DFT (r2SCAN) run on Hg-doped InP (F-43m, 3.1×10²⁰ cm⁻³, 1.56% of In sites substituted), ordered doping with neutral centers, lattice parameters constrained to undoped r2SCAN+rVV10 values, excluding spin-orbit coupling (remark: not checked against measurements) finished: Fermi level position below the valence band maximum = 0.107 eV, Fermi level position below the conduction band minimum = 1.121 eV
LAK on r2SCAN geometries run on Ge-doped AlSb (F-43m, 2.7×10²⁰ cm⁻³, 1.56% of Sb sites substituted), ordered doping with neutral centers, lattice parameters constrained to undoped r2SCAN+rVV10 values, excluding spin-orbit coupling (remark: not checked against measurements) finished: εv − εF for the undoped host with a jellium background at matched hole concentration = 0.115 eV
HSE06 on r2SCAN geometries run on GaAlAs2 (space group P-4m2) with 6.25% of the As atoms replaced by Si (1.4×10²¹ cm⁻³), ordered alloy, periodically repeated neutral dopants, lattice constants fixed at the undoped r2SCAN values, no SOC (remark: not checked against measurements) finished: EF depth below EV (undoped host in the RBA, same hole density p) = 0.292 eV, density of states at the Fermi energy for a rigid-band model of the pristine host with equal hole density = 7.4e+21 per eV per cm³
TASK on r2SCAN+rVV10 geometries run on As-doped γ-InSe (space group R3m), 6.25% As on the Se sublattice, 1.1×10²¹ cm⁻³, bulk layered crystal, periodic neutral dopants, site beside 3 In (lower half of its layer, along z), undoped r2SCAN+rVV10 lattice, site symmetry 3m, no SOC (remark: not checked against measurements; another form is close in energy, and other methods may prefer it) finished: Fermi level position below the valence band maximum = 0.335 eV, Fermi level position below the conduction band minimum = 1.635 eV